Computed values

Compound & Space group & Theory & Remark & Result \\
\hline
Pt$_3$Na$_2$O$_4$ & Immm & AM05 & - & hole mass (harmonic mean over directions) 0.433 m_e \\
ZnCdSr$_2$O$_2$S$_2$ & P3m1 & LAK & - & hole mass (harmonic mean over directions) 0.693 m_e \\
Ag$_3$RbS$_2$ & C2/m & SCAN & - & hole mass (harmonic mean over directions) 0.782 m_e \\
CaOF & C2/m & DFT (LDA) & doubtful & hole mass (harmonic mean over directions) 7.222 m_e \\
CsNaI2O6 & Pm & DFT-PBEsol & - & hole mass (harmonic mean over directions) 0.770 m_e; median energy of the optical transitions 6.605 eV \\
AsAl$_4$B$_3$N$_8$ & P3m1 & r²SCAN+D3(BJ) & - & hole mass (harmonic mean over directions) 3.529 m_e \\
C$_{14}$H$_{18}$Au$_2$Cl$_4$N$_2$ & C2/m & r²SCAN+D3(BJ) & - & hole mass (harmonic mean over directions) 1.426 m_e \\
Cr2S3Se & P3m1 & r²SCAN+rVV10 & doubtful: the gap is so narrow that the bands may be inverted & hole mass (harmonic mean over directions) 2.125 m_e \\